When the reaction O-H* + Y(MeCp)3 → O-Y(MeCp)2* + MeCpH (Y(MeCp)3 = tris(methylcyclopentadienyl)yttrium) on amorphous HfO2 surface bearing 6.7 OH groups per nm² (1.19 nm² cell, gas at 10 Pa) is calculated with transition-state theory on r2SCAN+rVV10 (remark: this method missed its lab check on sticking probabilities; a lower path may exist; crowded by its periodic images; one patch of a glass that a learned potential made), the log₁₀ of the net reaction rate per surface site (s⁻¹) at 150 °C, side reactions ignored is 4.1, the log₁₀ of the net reaction rate per surface site (s⁻¹) at 250 °C, side reactions ignored is 4.1, the log₁₀ of the net reaction rate per surface site (s⁻¹) at 350 °C, side reactions ignored is 4.0 and the log₁₀ of the net reaction rate per surface site (s⁻¹) at 450 °C, side reactions ignored is 3.8.
When the reaction Ru(cymene)(chd) → Ru(chd)* + cymene* (Ru(cymene)(chd) = (1,3-cyclohexadiene)(p-cymene)ruthenium) at a full inhibitor layer of acetic acid (bound by AcOH → C2H3O2* + ½ H2; 5.6 per nm²), less one molecule per cell, on pristine TiN(100) (1.78 nm² cell, gas at 10 Pa) is calculated with transition-state theory on r2SCAN+rVV10 (remark: not checked against measurements; from a constrained structure, not a true saddle; with estimated vibrations), the log10(A / s⁻¹) for the reaction from the adsorbed state at 250 °C is 12.6 and the log10 k_fwd (k_fwd in s⁻¹, adsorbed reactant) at 250 °C is -35.8.
When methoxo(methyl)bis(methylcyclopentadienyl)hafnium adsorbed on clean Ru(0001) surface (1.01 nm² cell, gas at 10 Pa) is calculated with transition-state theory on r2SCAN+rVV10 (remark: crowded by its periodic images; the adsorbed molecule has a nearly broken bond), the log₁₀ of the equilibrium fractional surface coverage of the undissociated molecule at 250 °C, reactions excluded is 0.0.
We ran rev-vdW-DF2//r2SCAN+rVV10 on the reaction C6H9* + H2O → BuCCH + OH* at a full inhibitor layer of 1-hexyne (bound by BuCCH → C6H9* + ½ H2; 6.1 per nm²) on clean Cu(111) surface (1.48 nm² cell) (remark: r2SCAN+rVV10 missed its lab check on layers' densities and losses) and found that its ΔE_TS (vs. separated reactants) is 0.73 eV and its reaction energy from the separated reactants to the adsorbed products is 0.21 eV.
When bis(ethylcyclopentadienyl)ruthenium adsorbed on a full inhibitor layer of (dimethylamino)dimethyl(3,3,3-trifluoropropyl)silane (bound by SiMe2(C2H4CF3)(NMe2) + H* → SiC5H10F3* + C2H7N; 2.1 per nm²) on amorphous SiO2 with 4.1 OH per nm² (1.45 nm² cell) is calculated with rev-vdW-DF2//r2SCAN+rVV10 (remark: not checked against measurements; one patch of a glass that a learned potential made; the slab has a lower form), the adsorption energy for molecular (undissociated) adsorption, negative if favourable is -0.68 eV.
We ran transition-state theory on r2SCAN+rVV10 on the reaction [C3H2N2]H* + MoCl5 → [C3H2N2]MoCl4* + HCl at a full inhibitor layer of imidazole (bound by imidazole → C3H3N2* + ½ H2; 6.1 per nm²) on clean W(110) surface (1.48 nm² cell, gas at 10 Pa) (remark: not checked against measurements; each molecule is taken to wait as the bound ion; with estimated vibrations) and found that its activation energy from the local Arrhenius slope for gaseous product desorption at 400 °C is 0.44 eV, its log10 of the prefactor of desorption of the gaseous product in s⁻¹ at 400 °C is 16.1 and its log10 of the desorption rate constant of the gaseous product in s⁻¹ at 400 °C is 12.7.